DFT results

We ran r2SCAN+rVV10 on Cmc21 SrBi2Ta2O9(100) on I-42d MgGeP2(001) and found that its closest atomic contact across the interface is 1.87 Å.
When a film of Ti₂GaC (0001) [P6₃/mmc] on Zn₃P₂ (100) [P4₂/nmc] is calculated with r2SCAN+rVV10, the closest atomic contact across the interface is 2.47 Å and the interfacial dipole is 0.02 eV.
We ran r2SCAN+rVV10 on a film of Co₂Si (100) [Pnma] on SrZnO₂ (100) [Pnma] and found that its closest atomic contact across the interface is 1.71 Å and its interfacial dipole is 1.85 eV.
When a film of Bi (0001) [R-3m] on TlSe (100) [I4/mcm] is calculated with r2SCAN+rVV10, the closest atomic contact across the interface is 3.00 Å and the interfacial dipole is -0.62 eV.
When a film of ScRh₃ (110) [Pm-3m] on BiFeO₃ (11-20) [R3c] is calculated with r2SCAN+rVV10, the closest atomic contact across the interface is 2.02 Å and the interfacial dipole is -1.42 eV.
We ran r2SCAN+rVV10 on a film of Ba₃GeO (010) [Pnma] on Cu₃NbS₄ (100) [P-43m] and found that its closest atomic contact across the interface is 1.83 Å.
We ran r2SCAN+rVV10 on Fd-3m Pd13Te3(100) on P4/nmm NaMgAs(001) and found that its closest atomic contact across the interface is 2.44 Å and its interfacial dipole is 2.59 eV.
When a film of Ta₂C (0001) [P-3m1] on ErAuSn (110) [F-43m] is calculated with r2SCAN+rVV10, the closest atomic contact across the interface is 2.79 Å and the interfacial dipole is 1.04 eV.
When a film of PtCoO₂ (01-12) [R-3m] on CoAsS (120) [Pca2₁] is calculated with r2SCAN+rVV10, the closest atomic contact across the interface is 1.99 Å and the interfacial dipole is 0.29 eV.
When a film of TiAlN₂ (001) [P4/mmm] [rock salt (100)] on Bi₂Se₃ (0001) [R-3m] is calculated with r2SCAN+rVV10, the closest atomic contact across the interface is 2.79 Å and the interfacial dipole is -2.70 eV.
We ran r2SCAN+rVV10 on a film of LaZn (111) [Pm-3m] on Sc₂O₂S (0001) [P6₃/mmc] and found that its closest atomic contact across the interface is 2.07 Å and its interfacial dipole is 0.26 eV.
We ran r2SCAN+rVV10 on a film of Pt (111) [Fm-3m] on SnSe (100) [Pnma] and found that its closest atomic contact across the interface is 2.57 Å and its interfacial dipole is 1.65 eV.